Calculated properties

| Crystal | Symmetry | Case | Theory | Remark | Result |
|---|---|---|---|---|---|
| (001)-oriented cubic Co4InO8 surface | F-43m, cubic | t_film = 8.1 Å | PBEsol+DMFT | - | long-time d-shell moment in the paramagnet (maximum over sites) 0.923 μ_B; largest instantaneous d-shell magnetic moment 1.576 μ_B; QP mass enhancement 2.538 |
| (101)-oriented tetragonal Pt2Ni3 surface | I4/mmm, tetragonal | t_film = 7.9 Å | PBEsol+DMFT | - | long-time d-shell moment in the paramagnet (maximum over sites) 0.750 μ_B; largest instantaneous d-shell magnetic moment 1.057 μ_B; QP mass enhancement 2.263 |
| tetragonal dititanium carbide (Ti2C) | I4_1/amd, tetragonal | Ga_Ti center, substitution level 1/16 | PBEsol+DMFT | - | long-time d-shell moment in the paramagnet (maximum over sites) 0.111 μ_B; largest instantaneous d-shell magnetic moment 1.570 μ_B |
| (11-20)-oriented hexagonal TaNb2VN4 surface | P-6m2, hexagonal | t_film = 7.2 Å | PBEsol+DMFT | - | long-time d-shell moment in the paramagnet (maximum over sites) 0.716 μ_B; largest instantaneous d-shell magnetic moment 1.855 μ_B; QP mass enhancement 1.326 |
| Ta3TiVC5 | R3m | - | PBEsol+DMFT | - | long-time d-shell moment in the paramagnet (maximum over sites) 0.195 μ_B; largest instantaneous d-shell magnetic moment 1.776 μ_B |
| (110)-oriented tetragonal Co2ZnSi surface | P4/mmm, tetragonal | t_film = 3.8 Å | PBEsol+DMFT | - | long-time d-shell moment in the paramagnet (maximum over sites) 0.414 μ_B; largest instantaneous d-shell magnetic moment 1.390 μ_B; QP mass enhancement 1.721 |
| Sn2TiO4 | P42/mbc | Ta substituting for Sn, 1 in 8 | PBEsol+DMFT | - | long-time d-shell moment in the paramagnet (maximum over sites) 0.000 μ_B; largest instantaneous d-shell magnetic moment 1.100 μ_B |
| orthorhombic Ba2CuO4 | Fmmm, orthorhombic | - | PBEsol+DMFT | - | long-time d-shell moment in the paramagnet (maximum over sites) 0.038 μ_B; largest instantaneous d-shell magnetic moment 0.886 μ_B; QP mass enhancement 1.069 |
| Co4V2SiGe3 | Amm2 | - | PBEsol+DMFT | - | long-time d-shell moment in the paramagnet (maximum over sites) 2.069 μ_B; largest instantaneous d-shell magnetic moment 2.692 μ_B |
| tetragonal TiCo2Ni | P4/mmm, tetragonal | - | PBEsol+DMFT | - | long-time d-shell moment in the paramagnet (maximum over sites) 0.443 μ_B; largest instantaneous d-shell magnetic moment 1.616 μ_B |
| orthorhombic VSnS3Se | Ima2, orthorhombic | Cl_Se center, with 25% chlorine | PBEsol+DMFT | - | long-time d-shell moment in the paramagnet (maximum over sites) 1.674 μ_B; largest instantaneous d-shell magnetic moment 2.228 μ_B |
| full-Heusler MnCo2Al | - | - | PBEsol+DMFT | - | long-time d-shell moment in the paramagnet (maximum over sites) 3.192 μ_B; largest instantaneous d-shell magnetic moment 3.425 μ_B |
| calcite-type iron(III) borate | R-3c, rhombohedral | O_i^{×} center, 40 atoms/cell | PBEsol+DMFT | - | long-time d-shell moment in the paramagnet (maximum over sites) 4.721 μ_B; largest instantaneous d-shell magnetic moment 4.747 μ_B |
| trigonal Cr3Ta2NbC6 | P3m1, trigonal | P_C center (site 5 of 6), substitution level 1/24 | PBEsol+DMFT | - | long-time d-shell moment in the paramagnet (maximum over sites) 1.204 μ_B; largest instantaneous d-shell magnetic moment 2.178 μ_B |
| hexagonal MgZrNi | P-62m, hexagonal | - | PBEsol+DMFT | - | long-time d-shell moment in the paramagnet (maximum over sites) 0.045 μ_B; largest instantaneous d-shell magnetic moment 1.032 μ_B; QP mass enhancement 1.064 |
| Rh7Pt2 | P-31m | (0001) surface, 6.6 Å film | PBEsol+DMFT | - | long-time d-shell moment in the paramagnet (maximum over sites) 0.254 μ_B; largest instantaneous d-shell magnetic moment 1.340 μ_B; QP mass enhancement 1.288 |
| monoclinic FeMn2S4 | Cm, monoclinic | Ge_Mn center (6-fold site), substitution level 1/8 | PBEsol+DMFT | - | long-time d-shell moment in the paramagnet (maximum over sites) 3.965 μ_B; largest instantaneous d-shell magnetic moment 4.075 μ_B |
| L12 CrPd3 | Pm-3m | neutral O interstitial, 32-atom cell | PBEsol+DMFT | - | long-time d-shell moment in the paramagnet (maximum over sites) 4.386 μ_B; largest instantaneous d-shell magnetic moment 4.468 μ_B |
| tetragonal MoFeIr6 | P4/mmm, tetragonal | W_Mo center, substitution level 1/4 | PBEsol+DMFT | not the ground state | long-time d-shell moment in the paramagnet (maximum over sites) 2.302 μ_B; largest instantaneous d-shell magnetic moment 2.652 μ_B |
| tetragonal CaCrMnP2 | I-4m2, tetragonal | - | PBEsol+DMFT | - | long-time d-shell moment in the paramagnet (maximum over sites) 1.561 μ_B; largest instantaneous d-shell magnetic moment 2.375 μ_B |
| (10-10)-oriented hexagonal MnFeAs surface | P-62m, hexagonal | t_film = 5.4 Å | PBEsol+DMFT | - | long-time d-shell moment in the paramagnet (maximum over sites) 3.576 μ_B; largest instantaneous d-shell magnetic moment 3.714 μ_B |
| tetragonal YNi4Sb2 | P4_2/mnm, tetragonal | - | PBEsol+DMFT | - | long-time d-shell moment in the paramagnet (maximum over sites) 0.113 μ_B; largest instantaneous d-shell magnetic moment 0.982 μ_B; QP mass enhancement 1.519 |
| NiAs-type scandium monotelluride | - | Nb_Sc center, substitution level 1/24 | PBEsol+DMFT | - | long-time d-shell moment in the paramagnet (maximum over sites) 0.494 μ_B; largest instantaneous d-shell magnetic moment 1.857 μ_B |
| Hf3Co2Ni4Si6 | C2/m | - | PBEsol+DMFT | - | long-time d-shell moment in the paramagnet (maximum over sites) 0.355 μ_B; largest instantaneous d-shell magnetic moment 1.372 μ_B |